| crystal | symmetry | theory | remark | result |
|---|---|---|---|---|
| Tl3PrNd2Se6 | C2/m | r2SCAN+rVV10 shifted to the HSE06 gap | 4f levels left out | computed onset above band gap 0.95 eV; onset of direct absorption at 10 per μm 3.37 eV; direct absorption at 589 nm 0.00 per μm; efficiency of an ideal solar cell 0.5 μm thick by direct absorption 6.0 % |
| rubidium dysprosium neptunium sulfide (Rb$_{4}$Dy$_{3}$NpS$_{8}$) | R$\bar{3}$m | r2SCAN+rVV10 shifted to the HSE06 gap | 4f levels left out | computed onset above band gap 0.05 eV; onset of direct absorption at 10 per μm 4.30 eV; direct absorption at 589 nm 3.5 per μm; efficiency of an ideal solar cell 0.5 μm thick by direct absorption 24.2 % |
| CeCrSbO$_{6}$ | P$\bar{3}$1c | r2SCAN+U shifted to the HSE06 gap | - | computed onset above band gap 0.26 eV; onset of direct absorption at 10 per μm 2.99 eV; direct absorption at 589 nm 0.00 per μm; efficiency of an ideal solar cell 0.5 μm thick by direct absorption 6.8 % |
| C$_{12}$H$_{16}$FeN$_{6}$O$_{2}$S$_{2}$ | P$\bar{1}$ | r2SCAN+rVV10 shifted to the HSE06 gap | - | computed onset above band gap 0.14 eV; onset of direct absorption at 10 per μm 2.89 eV; direct absorption at 589 nm 0.00 per μm; efficiency of an ideal solar cell 0.5 μm thick by direct absorption 10.8 % |
| Pu$_{2}$NBr$_{3}$ | C2/m | r2SCAN+rVV10 shifted to the HSE06 gap | - | computed onset above band gap 0.26 eV; onset of direct absorption at 10 per μm 1.87 eV; direct absorption at 589 nm 15 per μm; efficiency of an ideal solar cell 0.5 μm thick by direct absorption 22.5 % |
| Ba$_{4}$N$_{2}$ICl | R$\bar{3}$m | r2SCAN+rVV10 shifted to the HSE06 gap | - | computed onset above band gap 0.47 eV; onset of direct absorption at 10 per μm 2.95 eV; direct absorption at 589 nm 0.23 per μm; efficiency of an ideal solar cell 0.5 μm thick by direct absorption 13.5 % |
| Mn$_{12}$O$_{7}$F$_{17}$ | P1 | r2SCAN+U shifted to the HSE06 gap | - | computed onset above band gap 0.15 eV; onset of direct absorption at 10 per μm 1.34 eV; efficiency of an ideal solar cell 0.5 μm thick by direct absorption 28.8 % |
| sodium manganese chromium sulfide (Na$_{3}$MnCr$_{2}$S$_{6}$) | C2/m | r2SCAN shifted to the HSE06 gap | - | computed onset above band gap 0.12 eV; onset of direct absorption at 10 per μm 2.26 eV; direct absorption at 589 nm 8.1 per μm; efficiency of an ideal solar cell 0.5 μm thick by direct absorption 20.6 % |
| Rb3AuO | P63/mmc | r2SCAN+rVV10 shifted to the HSE06 gap | - | computed onset above band gap 0.13 eV; onset of direct absorption at 10 per μm 2.42 eV; direct absorption at 589 nm 1.9 per μm; efficiency of an ideal solar cell 0.5 μm thick by direct absorption 19.2 % |
| cesium scandium titanium sulfide (Cs$_{2}$Sc$_{2}$TiS$_{6}$) | C2/m | r2SCAN+rVV10 shifted to the HSE06 gap | - | computed onset above band gap 0.37 eV; onset of direct absorption at 10 per μm 2.43 eV; direct absorption at 589 nm 0.00 per μm; efficiency of an ideal solar cell 0.5 μm thick by direct absorption 13.0 % |
| yttrium copper sulfide (YCuS$_{2}$) | P2$_{1}$/c | r2SCAN shifted to the HSE06 gap | - | computed onset above band gap 0.05 eV; onset of direct absorption at 10 per μm 2.89 eV; direct absorption at 589 nm 0.00 per μm; efficiency of an ideal solar cell 0.5 μm thick by direct absorption 15.8 % |
| Na2Ni(AsO4)(CO3) | P21/m | r2SCAN+U shifted to the HSE06 gap | - | computed onset above band gap 0.40 eV; onset of direct absorption at 10 per μm 1.78 eV; direct absorption at 589 nm 17 per μm; efficiency of an ideal solar cell 0.5 μm thick by direct absorption 19.9 % |
| SrLaCuTe$_{2}$Se | Cmcm | r2SCAN+rVV10 shifted to the HSE06 gap | - | computed onset above band gap 0.61 eV; onset of direct absorption at 10 per μm 2.89 eV; direct absorption at 589 nm 2.2 per μm; efficiency of an ideal solar cell 0.5 μm thick by direct absorption 15.2 % |
| C$_{14}$H$_{10}$ClN$_{3}$O$_{4}$ | P$\bar{1}$ | r2SCAN+rVV10 shifted to the HSE06 gap | - | computed onset above band gap 0.02 eV; onset of direct absorption at 10 per μm 3.84 eV; direct absorption at 589 nm 0.00 per μm; efficiency of an ideal solar cell 0.5 μm thick by direct absorption 12.5 % |
| Cs$_{3}$Pb$_{2}$I$_{2}$Cl$_{5}$ | I4/mmm | r2SCAN shifted to the HSE06 gap + spin-orbit coupling | - | computed onset above band gap 0.00 eV; onset of direct absorption at 10 per μm 3.23 eV; direct absorption at 589 nm 2.7 per μm; efficiency of an ideal solar cell 0.5 μm thick by direct absorption 22.1 % |
| Ga2TeS2 | Cc | r2SCAN+rVV10 shifted to the HSE06 gap | - | computed onset above band gap 0.06 eV; onset of direct absorption at 10 per μm 3.20 eV; direct absorption at 589 nm 0.00 per μm; efficiency of an ideal solar cell 0.5 μm thick by direct absorption 10.3 % |
| yttrium bismuth ruthenium oxide (Y$_{2}$BiRuO$_{8}$) | Cmmm | r2SCAN shifted to the HSE06 gap | - | computed onset above band gap 0.05 eV; onset of direct absorption at 10 per μm 2.72 eV; direct absorption at 589 nm 1.6 per μm; efficiency of an ideal solar cell 0.5 μm thick by direct absorption 21.0 % |
| calcium zirconium vanadium oxide (Ca$_{2}$ZrVO$_{6}$) | C2/m | r2SCAN+U shifted to the HSE06 gap | - | computed onset above band gap 0.39 eV; onset of direct absorption at 10 per μm 4.45 eV; direct absorption at 589 nm 0.00 per μm; efficiency of an ideal solar cell 0.5 μm thick by direct absorption 4.0 % |
| thallium calcium oxide (Tl$_{2}$CaO$_{4}$) | Cmcm | r2SCAN shifted to the HSE06 gap | - | computed onset above band gap 0.98 eV; onset of direct absorption at 10 per μm 2.80 eV; direct absorption at 589 nm 2.5 per μm; efficiency of an ideal solar cell 0.5 μm thick by direct absorption 10.4 % |
| calcium bismuth sulfide (Ca$_{4}$Bi$_{2}$S) | I4/mmm | r2SCAN shifted to the HSE06 gap + spin-orbit coupling | - | computed onset above band gap 0.16 eV; onset of direct absorption at 10 per μm 1.44 eV; direct absorption at 589 nm 24 per μm; efficiency of an ideal solar cell 0.5 μm thick by direct absorption 20.3 % |
| MnTi5(PO4)6 | P1 | r2SCAN+U shifted to the HSE06 gap | - | computed onset above band gap 0.01 eV; onset of direct absorption at 10 per μm 1.38 eV; direct absorption at 589 nm 1.8 per μm; efficiency of an ideal solar cell 0.5 μm thick by direct absorption 20.9 % |
| strontium bismuth aluminum telluride (Sr$_{2}$BiAlTe$_{5}$) | Cmc2$_{1}$ | r2SCAN shifted to the HSE06 gap + spin-orbit coupling | - | computed onset above band gap 0.16 eV; onset of direct absorption at 10 per μm 1.66 eV; direct absorption at 589 nm 22 per μm; efficiency of an ideal solar cell 0.5 μm thick by direct absorption 28.2 % |
| thallium lead uranium selenide (Tl$_{2}$PbUSe$_{4}$) | P2/m | r2SCAN+rVV10 shifted to the HSE06 gap | - | computed onset above band gap 0.58 eV; onset of direct absorption at 10 per μm 2.53 eV; direct absorption at 589 nm 2.3 per μm; efficiency of an ideal solar cell 0.5 μm thick by direct absorption 15.3 % |
| Rb2CrCl2F4 | I4/mmm | r2SCAN+U shifted to the HSE06 gap | - | computed onset above band gap 2.28 eV; onset of direct absorption at 10 per μm 5.13 eV; direct absorption at 589 nm 0.00 per μm; efficiency of an ideal solar cell 0.5 μm thick by direct absorption 0.8 % |